DFT results

r²SCAN ΔSCF on r²SCAN+rVV10 geometries run on OH/H-terminated Si(100)-(2×1) (one of each per dimer, all OH on the same side of the dimer row), S atom (in F4S, which has no bond to the surface; bonded to 4 F) of reacted SF6 (split into F4S (with no bond to the surface) and 2 × F (on Si)), at a coverage of 0.85/nm² (remark: not checked against measurements; other products may be lower) finished: S 2p3/2 binding-energy shift excluding final-state relaxation, relative to S coordinated to 6 F in gaseous SF6 = -3.68 eV
r²SCAN ΔSCF on r²SCAN+rVV10 geometries run on am-Al2O3 with a surface OH concentration of 7.2 per nm², S atom (in a molecule with no bond to the surface; bonded to 3 F) of intact adsorbed SF4, at a coverage of 0.90/nm² (remark: not checked against measurements; one small patch, and a learned potential made the glass; the surface is metastable, as it has a lower form; partly dissociated, with a bond stretched by over 18%; at best metastable, as a reacted form is lower) finished: S 2p3/2 binding-energy shift excluding final-state relaxation, relative to S coordinated to 4 F in gaseous SF4 = 1.09 eV